Calculated properties

| Compound | Symmetry | System | Theory | Remark | Result |
|---|---|---|---|---|---|
| monoclinic HfO2 | P21/c | In on Hf's site next to a vacancy of O, charge -3, on the O site with 3 Hf at 2.04 to 2.14 Å | r²SCAN | the vacancy's electrons may be shared out unevenly | Bader charge of O (one atom 3.2 Å from the defect's centre, the higher in value of 2 sorts there) -1.31 e; Bader charge of O (one atom 3.3 Å from the defect's centre) -1.32 e; Bader charge of O (one atom 3.4 Å from the defect's centre) -1.39 e; Bader charge of O (one atom 3.6 Å from the defect's centre) -1.31 e; Bader charge of Hf (one atom 3.9 Å from the defect's centre) 2.45 e; Bader charge of Hf (one atom 4.1 Å from the defect's centre) 2.51 e |
| amorphous 2:1:2 indium-gallium-zinc oxide | - | O atom (bonded to 1 In, 1 Ga and 1 Zn; 3.60 Å from the defect) at an O vacancy with one H 3.5 Å away (charge -1; as H on metal; the missing O was bonded to 2 In and 1 Zn; the metals nearest to the vacant site are In at 1.6 Å, Zn at 1.7 Å, Zn at 1.8 Å, In at 3.6 Å and Zn at 4.0 Å) | LAK on r2SCAN geometries | such values missed their lab check; a learned potential made the glass; metals trap two of the electrons, and in HSE06 such forms are almost never as stable as charge +1 | quadrupole coupling C_Q of ¹⁷O 4.10 MHz |
| amorphous In-Zn-O with In:Zn = 1:1 | - | O atom (bonded to 1 In and 3 Zn; 3.37 Å from the defect) at an O vacancy with one H 4.1 Å away (charge -1; as H on metal; the missing O was bonded to 2 In and 2 Zn; the metals nearest to the vacant site are Zn at 1.6 Å, In at 1.8 Å, In at 2.5 Å, In at 3.1 Å and Zn at 3.3 Å) | LAK on r2SCAN geometries | such values missed their lab check; a learned potential made the glass; metals trap two of the electrons, and in HSE06 such forms are almost never as stable as charge +1 | quadrupole coupling C_Q of ¹⁷O 3.04 MHz |
| clean (110) surface of tungsten | - | C atom (bonded to H, 2 C and Ru, and to W of the surface) of intact adsorbed (2,4-dimethylpentadienyl)(ethylcyclopentadienyl)ruthenium, coverage 0.88 × 10¹⁴ cm⁻² | PBEsol ΔSCF on r2SCAN+rVV10 geometries | its lab check passed, but had no case like this; partly dissociated, with a bond stretched by over 18% | core-level C 1s binding energy (from the Fermi level, calibrated to one measured line) 284.94 eV |
| Si-Si bond cleavage in Si(SiH3)(OH)2-SiH3 (a cluster model of silicon) by OH⁻ in aqueous solution | - | 6 extra explicit H2O, [etchant] = 1 M, associative pathway | PBE0-D3(BJ)/SMD//B3LYP-D4 | this method missed its lab check | Gibbs energy of the product complex relative to the separated reactants (25 °C) -118.5 kJ/mol |
| CH3CH2CHC adsorbed on Al/Cu-terminated θ-CuAl2(101) | - | - | RPBE//rev-vdW-DF2 | the same calculation in rev-vdW-DF2 missed its lab check | formation energy (against CH4(g) and H2(g)) 4.85 eV |
| product adduct in the gas-phase ligand-exchange reaction of HfF4 with Ga(CH3)3 to give Hf(CH3)F3 and Ga(CH3)2F | - | total electron spin 0 | ωB97M-V//ωB97X-D3(BJ) | not checked against measurements | enthalpy at 298 K relative to the separated reactants -65.8 kJ/mol |
| InP | - | complex formed by a sulfur atom occupying a phosphorus lattice site and an oxygen atom occupying a phosphorus lattice site, charge +1, spin 1/2, about Cs symmetry, nucleus: P with 4 In at 2.55 to 2.58 Å, 2.58 Å from the atom with the most spin, mean of 2 alike | PBEsol on HSE06 geometries | this charge is never the stable one; the isotropic part lacks core polarization; in a test radical the isotropic part was over 25% off the all-electron value | isotropic ³¹P hyperfine coupling a 91.6 MHz; axial ³¹P hyperfine coupling b (A∥ = a + 2b) 12.6 MHz |
| Li-doped ZnSe (F-43m, 6.9×10²⁰ cm⁻³, 3.12% of Zn sites substituted) | - | periodic charge-neutral doping, pristine r2SCAN lattice constants, SOC not included | LAK on r2SCAN geometries | the same calculation in HSE06 missed its lab check | rise of the absorption edge (undoped host with as many holes in rigid bands) 0.270 eV; optical effective mass (undoped host with as many holes in rigid bands) 0.718 m_e; unscreened plasma energy (undoped host with as many holes in rigid bands) 1.15 eV |
| gaseous Si(NEtMe)(OMe)3 | - | name: (ethylmethylamino)trimethoxysilane | G0W0@ωB97X-D3(BJ)//ωB97X-D3(BJ) | - | binding energy of occupied level 1 (counted from the highest, with levels of like energy grouped) 8.7 eV; binding energy of occupied level 2 (counted from the highest, with levels of like energy grouped) 10.7 eV; binding energy of occupied level 3 (counted from the highest, with levels of like energy grouped) 11.2 eV; binding energy of occupied level 4 (counted from the highest, with levels of like energy grouped) 11.5 eV; binding energy of occupied level 5 (counted from the highest, with levels of like energy grouped) 11.7 eV; binding energy of occupied level 6 (counted from the highest, with levels of like energy grouped) 12.0 eV |
| WSi2 | I4/mmm | carbon interstitial defect, other low-energy C position, 2 W + 4 Si coordination, distance to nearest ideal W site 1.61 Å | r²SCAN | - | vibrational energy ħω of C in the fixed host (lowest of three modes) 40 meV; vibrational energy ħω of C in the fixed host (middle of three modes) 57 meV; vibrational energy ħω of C in the fixed host (highest of three modes) 136 meV |
| (2×1)-reconstructed Si(100) surface with one Si–NH2 and one Si–H per dimer, all Si–NH2 on the same side of the row | - | Si atom (bonded to 3 Cl and Si) of intact adsorbed Si2Cl6, coverage 0.85 × 10¹⁴ cm⁻² | HSE06 ΔSCF on r2SCAN+rVV10 geometries | not checked against measurements | core-level Si 2p3/2 binding-energy shift (relative to Si bonded to 3 Cl and Si in gaseous Si2Cl6) -2.85 eV |